Simulation summary

Crystal; Symmetry; System; Functional; Remark; S (300 K, doping 1e+18 cm⁻³) [uV/K]; S (300 K, doping 1e+19 cm⁻³) [uV/K]; S (300 K, doping 1e+20 cm⁻³) [uV/K]; S (300 K, doping 1e+21 cm⁻³) [uV/K]
strontium stannate (SrSnO3); Imma; hole transport; HSE06 with spin–orbit coupling; -; 699; 501; 306; 129
BaTiV2O8; P-3m1; free carriers (electrons); HSE06 with spin–orbit coupling; -; -588; -392; -208; -71
Ba2HoTaO6; I4/m; holes; r²SCAN with spin–orbit coupling; -; 773; 575; 377; 185
RbHoSe2; R-3m; holes; hybrid DFT (HSE06); -; 536; 340; 160; 33
beta-lanthanum scandium borate; -; free carriers (electrons); r²SCAN with spin–orbit coupling; The electrons are so heavy that they may hop rather than move in bands, which the calculation assumes; -836; -638; -440; -242
ordered BaZr0.5Ti0.5O3; Fm-3m; free carriers (electrons); HSE06 with spin–orbit coupling; -; -594; -397; -212; -77
orthorhombic cesium lead bromide; -; hole transport; HSE06 with spin–orbit coupling; -; 637; 440; 251; 102
YScTeO6; P-31c; free carriers (electrons); HSE06 with spin–orbit coupling; -; -648; -450; -256; -92